First-principles data

[HSE06 on r²SCAN geometries] amorphous form of InGaZnO4, In atom (neighbours O at 2.14, 2.16, 2.31 and 2.43 Å; nearest metal Zn at 3.01 Å; 2.47 Å from the defect) with the most spin in its sphere at an O vacancy holding one H (charge 0; as H on metal; the missing O was bonded to 1 In, 1 Ga and 1 Zn; nearest metals Ga at 1.8 Å, Zn at 2.1 Å, In at 2.5 Å, Zn at 2.7 Å and Zn at 3.2 Å) (remark: a learned potential made the glass; it may ionize in a larger cell; this form is never the stable one in HSE06): s-orbital spin population in the atom's PAW sphere = 0.217 electrons, p-orbital spin population in the atom's PAW sphere = 0.055 electrons, d-projected spin population within the atomic PAW sphere = 0.007 electrons